First-principles data

Crystal & Symmetry & Functional & Calculated band gap [eV] \\
\hline
GaAlSe2Br2 & Pm & hybrid DFT (HSE06) & 3.55 \\